Simulation summary

Q: What does r2SCAN+rVV10 give for Ca6As2PN (P21/c)?
A: The principal EFG component V$_{zz}$ at the N site is 1.01 ×10²¹ V/m², the EFG asymmetry parameter η at the N site is 0.96, the abs(C$_Q$) for N is 0.500 MHz and the N NQR frequency ν$_{NQR}$ (highest line) is 0.495 MHz.

Task: estimate the r2SCAN+U result for RbIn$_2$NpCl$_6$ (R3).
Answer: average QTAIM charge of Rb 0.88 e, average QTAIM charge of In 0.80 e, average QTAIM charge of Np 2.10 e and average QTAIM charge of Cl -0.76 e

Task: estimate the DFT (r2SCAN) result for HoFe5P3 (Pnma, no. 62).
Answer: total magnetic moment μ$_{tot}$ excluding 4f electrons 0.00 μB per formula unit

Q: What does r2SCAN+U+rVV10 give for Cs$_3$PbMn$_2$Cl$_9$ (P$\bar{3}$m1)?
A: The cell volume per atom is 29.1 Å3/atom.